Calculated properties

DFT-r2SCAN predicts that the point defect Zn$_{Al}$ (q = 0) (site 3 of 3) in Ag3 Al4 Ba2 Zn1 (space group P-4m2) (30-site supercell) has an electronic DOS in a window of about ±0.4 eV centered on the Fermi energy of 0.501 states/eV per atom.
PET-OMat-S (machine-learned potential) gives Ca4Pd4AsP3 (space group Fmm2) a v$_t$ (polycrystal) of 2.199 km s⁻¹ and a θ$_D$^el of 267.4 K.
HSE06+D3 predicts that Mo1 S2 Se2 W1 (space group P2/m) has an average volume per atom of 19.0 Å³/atom.
DFT-r2SCAN predicts that Bi1 Mg14 Mn1 (space group P-6m2) has a unit cell dimension a of 6.345 Å and a c-axis lattice parameter of 10.29 Å.
DFT-r2SCAN predicts that BaMgGe (space group P213) has a hole eff. mass (directional harmonic avg.) of 0.542 m0.
r2SCAN+rVV10 gives the point defect Ru$_{Ti}$ in H-phase Ti$_2$AlC (on 1 of 16 sublattice sites) a substitution energy of 1.35 eV.
DFT-r2SCAN predicts that a TiNiSi-type MnCoGe(010) slab (slab thickness = 5.6 Å) has an average distance from each atom to its closest neighbor of 2.422 Å, a slab thickness between the outermost nuclei of 4.281 Å and a separation of the closest pair of atoms of 2.319 Å.
LDA (VWN) predicts that a two-dimensional structure of 2H-VSe$_2$ (2-layer) has a magnetic moment of 0.30 μB/atom.
DFT-HSE06 predicts that the (100) surface of SrPdCuGe2 (space group I-4m2) (6.5 Å film) has a work function Φ of 3.63 eV.
vdW-DF-C09 gives Mo4Pd5Pt3 (space group C2) (remark: doubtful: it includes the strain energy of another functional's geometry) a heat of formation of -0.25 eV atom⁻¹.
DFT-HSE06 predicts that Cr1 Mo2 N2 Ta1 (space group P4mm) (remark: doubtful) has a largest local magnetic moment (spin contribution) of 2.748 Bohr magnetons.
rVV10 gives a two-dimensional structure of Mo1 Nb1 S6 V1 (space group Cm) (2-layer) an electronic DOS in a window of about ±0.2 eV centered on the Fermi energy of 0.459 states/eV per atom.